First-principles data

At the r2SCAN level, an O vacancy with added SH near the interface of amorphous SiO2 on amorphous InGaZnO4 (1.3 Å into the amorphous InGaZnO4 from interface 1) (remark: one site in one model; a lower structure may be missing; the passivant doesn't stay bonded at the defect; includes a wider rearrangement of the stack; not checked against measurements) shows an E$_b$ (positive if bound) relative to an isolated SH radical at fixed charge +2 of 1.44 eV and an energy needed to detach the bound SH as a free radical when the Fermi level lies at the conduction band minimum (CBM) of amorphous InGaZnO$_4$ of 2.82 eV.